DFT results

When an In atom (with a share of the trapped electrons; neighbours O at 2.08, 2.09 and 2.14 Å; nearest metal Zn at 2.77 Å; 1.24 Å from the defect) at an O vacancy (charge 0; the missing O was bonded to 3 In and 1 Zn; nearest metals In at 1.2 Å, Zn at 2.1 Å, In at 2.3 Å, In at 3.1 Å and In at 3.2 Å) in amorphous In-Zn oxide (In:Zn = 1:2) is calculated with HSE06 ΔSCF on r2SCAN geometries (remark: not checked against measurements; a learned potential made the glass; the structure isn't a minimum in HSE06), the In 3d core-level binding energy shift relative to the In average in the defect-free film is -0.58 eV.

When the gas-phase dissociative electron attachment e⁻ + GaMeCl2 → GaMeCl + Cl⁻ is calculated with PBE0-D3(BJ)//ωB97X-D3(BJ) (remark: not checked against measurements), the thermodynamic threshold energy at 0 K is 0.80 eV.

When one Pt atom on free-standing monolayer h-BN with a six-atom hole (one ring) whose 6 rim atoms each carry one H is calculated with r2SCAN+rVV10 (remark: not checked against measurements; a trap on the path costs more to leave; the highest hop lies on one face, not in the crossing), the penetration barrier through the sheet from the landing site is 0.57 eV.

When the gas-phase reaction Si(CH3)3(N(CH3)2) → SiH(CH3)3 + CH3NCH2 is calculated with optB88-vdW//PBE0-D3(BJ) (remark: the same calculation in ωB97M-V missed its lab check on main-group barriers), the activation enthalpy at 298 K (one step) is 313.3 kJ/mol.

We ran r2SCAN ΔSCF on r2SCAN+rVV10 geometries on a B atom (in C2H6B; bonded to 2 C, and to Si of the surface) of reacted BMe3 (split into C2H6B (on Si) and CH3 (on Si)) on bare Si(100), with buckled dimers (p(2×2)) (coverage 0.85 per nm²) (remark: not checked against measurements; other products may be lower; less sure, as electrons probably drifted into a level that the hole pulls down) and found that its core-level B 1s binding-energy shift (relative to B bonded to 3 C in gaseous BMe3) is -1.62 eV and its final-state (screening) part of the B 1s shift (relative to B bonded to 3 C in gaseous BMe3) is -3.00 eV.

We ran one-shot HSE06 on r2SCAN+rVV10 orbitals and geometries on a free-standing Hf0.5Zr0.5O2 slab (parent phase: polar orthorhombic Pca21, orientation: (001), cation layers: 2) ([001] polar axis, Hf and Zr on alternating atomic planes, pristine surfaces identified by the unrelaxed slab's polarization) (remark: not checked against measurements; the film left that phase as it relaxed, and what it became depends on the search) and found that its surface excess energy per unit area relative to the parent crystal, averaged over both sides is 1.209 J/m² and its excess energy over the monoclinic bulk crystal (space group P21/c) is 1064.6 meV per cation.

We ran binary-encounter-Bethe (BEB) theory on Hartree-Fock orbitals with an ωB97M-V threshold on gaseous Si2H5(NiPr2) (name: (diisopropylamino)disilane) (remark: not checked against measurements) and found that its σ_ion (total, electron impact, 50 eV) is 24.6 Å², its σ_ion (total, electron impact, 70 eV) is 25.8 Å², its σ_ion (total, electron impact, 100 eV) is 24.9 Å², its σ_ion (total, electron impact, 200 eV) is 19.4 Å², its σ_ion (total, electron impact, 500 eV) is 11.2 Å² and its σ_ion (total, electron impact, 1000 eV) is 6.75 Å².

We ran harmonic transition-state theory on r2SCAN+rVV10//rev-vdW-DF2 on Zn–C2H5 bond cleavage in adsorbed Zn(C2H5) to give adsorbed fragments on Ni(111) (remark: the same calculation in rev-vdW-DF2 missed its lab check on barriers) and found that its log₁₀ of the forward rate constant kf (s⁻¹) at 200 °C is 5.1, its log₁₀ of the forward rate constant kf (s⁻¹) at 300 °C is 6.3, its log₁₀ of the forward rate constant kf (s⁻¹) at 400 °C is 7.2 and its log10 of the reverse rate constant in s⁻¹ at 300 °C, per site at unit coverages is 6.9.

We ran harmonic transition-state theory on RPBE//rev-vdW-DF2 on OCHC(O)O* + O* → OC(O)CO* + OH* on Cu(111) and found that its 200 °C forward rate constant per site at unit coverages, log10(k/s⁻¹) is 5.2, its 300 °C forward rate constant per site at unit coverages, log10(k/s⁻¹) is 6.5, its 400 °C forward rate constant per site at unit coverages, log10(k/s⁻¹) is 7.5 and its log10 of the reverse rate constant in s⁻¹ at 300 °C, per site at unit coverages is 9.7.

We ran r2SCAN + SOC + Boltzmann transport with a constant mean free path on LaPd2In in P63/mmc (r2SCAN structure) (remark: the same calculation in r2SCAN missed its lab check) and found that its apparent carrier concentration from the magnitude of the mean Hall coefficient at 295 K is 2.57 ×10²² cm⁻³ and its Hall mobility per nm of mean free path at 295 K is 1.68 cm2/V·s.

When the jump of one matrix silicon atom into an adjacent vacant silicon site in Ni2Si in Pnma (jump distance 3.2 Å, fractional displacement (0.42, -0.5, -0.23)) is calculated with RPBE (remark: not checked against measurements), the saddle-point energy relative to the initial state is 2.45 eV.

When an O atom (bonded to 2 In and 1 Zn; to 2 In, 1 Ga and 1 Zn without the defect; 2.65 Å from the defect) at an O vacancy (charge 0; the missing O was bonded to 2 In, 1 Ga and 1 Zn; nearest metals Zn at 1.5 Å, In at 1.9 Å, Ga at 2.1 Å, In at 3.0 Å and Ga at 3.6 Å) in amorphous InGaZnO4 (cooled at 3 K/ps) is calculated with r2SCAN (remark: not checked against measurements; a learned potential made the glass; includes a lasting rearrangement of the glass; with the core hole its sign may differ), the initial-state O 1s core-level binding energy shift relative to the O average in the defect-free film is -0.78 eV and the initial-state ΔBE(O 1s) vs. the same atom without the defect is -0.27 eV.